First-principles data

Q: What does r2SCAN give for Hf3FeRu4 (P4/mmm)?
A: The shear modulus is 105 GPa, the Young's modulus is 271 GPa, the Poisson ratio is 0.29, the density is 12.9 g/cm³, the hydrostatic bulk modulus is 211 GPa and the universal anisotropy index is 0.18.

Task: estimate the r2SCAN result for Ca2In4Sn3 (C2/m).
Answer: states at the Fermi level 0.51 per eV per atom

Task: estimate the r2SCAN shifted to the HSE06 gap result for Ac(OH)2Cl (P21/m).
Answer: onset of direct absorption at 1 per μm 6.47 eV, calculated onset above band gap 0.08 eV, onset of direct absorption at 10 per μm 7.57 eV, direct absorption at 589 nm 0.00 per μm and efficiency of an ideal solar cell 0.5 μm thick by direct absorption 0.0 %

Q: What does r2SCAN give for Na2BaPbO4 (I-42m)?
A: The quadrupole coupling size (Ba) is 20.8 MHz, the highest NQR line (Ba) is 10.4 MHz, the field gradient Vzz (Pb) is 7.37 ×10²¹ V/m², the field gradient's asymmetry (Pb) is 0.00, the field gradient Vzz (O) is 11.8 ×10²¹ V/m² and the field gradient's asymmetry (O) is 0.12.